Simulation summary

* gallium tantalate (Pnc2, #30): r²SCAN density 8.16 g/cm³, energy above competing phases 26 meV/atom, cohesive energy 6.32 eV/atom
* Li$_{6}$CdPb (R$\bar{3}$m, #166): r2SCAN+rVV10 (remark: 35% if the elements aren't told apart) share of the equilibrium shape on its main form of face 26 %
* (20$\bar{2}$3)-oriented CaIn$_{2}$ surface (P6$_{3}$/mmc, #194): r2SCAN+rVV10 work function 3.78 eV
* Ti2ReIn (Fm-3m), (110) surface, slab: large: RPBE adsorption energy of H by RPBE -0.92 eV